Compound	Space group	System	Theory	Result
NbRh	P2/m, #10	under an applied pressure of 3 GPa	DFT (PBEsol)	lowest q = 0 optical phonon frequency ν$_{opt}$ (minus sign if imaginary) 84.31 1/cm
stannite Cu$_{2}$HgSnSe$_{4}$	-	+1% uniaxial deformation along [110]	r2SCAN meta-GGA	lowest q = 0 optical phonon frequency ν$_{opt}$ (minus sign if imaginary) 35.54 1/cm
lead monotelluride (PbTe)	P6$_{3}$/mmc, #194	(11$\bar{2}$0)-plane biaxial strain: +2.4%	MACE-MPA-0 (machine-learned potential)	E$_{strained}$ − E$_{unstrained}$ 7.592 meV/atom; ⟨σ$_{∥}$⟩ (tension positive) 1.383 GPa
MoSi2-type Au$_{2}$Al	I4/mmm, #139	+3% (110) biaxial strain, out-of-plane dimension fixed	DFT (PBEsol)	D(E) averaged from about 0.2 eV below to about 0.2 eV above E$_{F}$ 0.240 states/eV per atom; mean Fermi velocity ⟨v$_{F}$⟩ 11.60 10⁵ m/s; E$_{strained}$ − E$_{unstrained}$ 28.13 meV/atom; ⟨σ$_{∥}$⟩ (tension positive) 8.355 GPa
FeCuP	P4/nmm, #129	-	HSE06 hybrid DFT	D(E) averaged from about 0.2 eV below to about 0.2 eV above E$_{F}$ 0.238 states/eV per atom; G$_{H}$ 71.52 GPa; Hill-averaged Young's modulus 188.6 GPa; stiffness matrix element C11 284.1 GPa; stiffness matrix element C12 109.2 GPa; stiffness matrix element C13 112.7 GPa
Sr$_{2}$SnPbO$_{6}$	Cm, #8	-	SevenNet-l3i5+D3(BJ) (machine-learned potential)	B$_{0}$ 98 GPa
RuPt	P4/mmm, #123	-	DFT-LDA	volume 13.9 Å3/atom
YGa$_{3}$	Pm$\bar{3}$m, #221	-	DFT (PBEsol)	D(E) averaged from about 0.2 eV below to about 0.2 eV above E$_{F}$ 0.396 states/eV per atom; mean Fermi velocity ⟨v$_{F}$⟩ 7.784 10⁵ m/s; G$_{H}$ 43.82 GPa; Hill-averaged Young's modulus 110.3 GPa; stiffness matrix element C11 132.8 GPa; stiffness matrix element C12 48.04 GPa